Calculated properties

CsTaAs2 [I-42d] was studied in DFT (PBEsol) (remark: doubtful: the gap is so narrow that the bands may be crossed or inverted), where its computed min. direct gap equals 0.292 eV.
InNi2Sn [Cmcm] was studied in DFT (LDA), where its DOS within ~0.2 eV of EF equals 0.294 states/eV per atom.
Within MN15-L, ZrO [P-62m] (on the lattice of TiO) is found to have a DOS within ~0.2 eV of EF of 0.043 states/eV per atom.
AuNbPd [Cmme] was studied in SevenNet-0 (machine-learned potential), where its heat of formation equals -0.17 eV atom⁻¹.
Al3CuNb2 [R-3m] was studied in hybrid DFT (HSE06), where its computed bandgap equals 0.00 eV.
Within DFT (LDA), LiPtScSn [F-43m] (+3% (001) biaxial strain) is found to have an average volume per atom of 16.7 Å3/atom.
Ge5Sn3 [P-43m] was studied in hybrid DFT (HSE06), where its heat of formation equals 0.05 eV atom⁻¹.
AgRuAu2 [I-4m2] was studied in DFT (PBEsol), where its heat of formation equals 0.41 eV atom⁻¹.